Calculated properties

With rev-vdW-DF2, we obtain for Cl* on Ru(10-10) (1.4 Cl atoms/nm², most stable site) a wavenumber ν̃ of the lowest of three localised chlorine vibrations in a static lattice of 77 cm^-1, an intermediate frequency among the three frozen-host vibrational modes of the chlorine atom of 147 cm^-1 and a Cl vib. freq. (fixed host, max. of 3 modes) of 266 cm^-1.